When hollandite-type Mn4NaO8 (element: Na) is calculated with r2SCAN+U, the average voltage for complete sodium deintercalation is 3.00 V.